Computed values

Calculations on [Ge(C6H5O3)(OH)5]2− in water (octahedral, singlet, ligand bound by 1 phenolic O; ligand, in any protonation state: maltolate) with ωB97M-V/SMD//B3LYP-D4 with 12 explicit outer waters yield a total intrinsic atomic orbital charge on the outer waters of -0.76 e.

With harmonic transition-state theory on RPBE//rev-vdW-DF2, we obtain for the reaction CH3OH* → CH3O* + H* on Mo(321) precovered with 6.3 I per nm² (1.11 nm² cell) (remark: the layer rearranges into a higher form than its reference, and a lower one may exist; any barrier to entering the layer is left out) a log10 of the reaction probability per collision from the gas (300 °C, if the layer doesn't block it) of -10.5.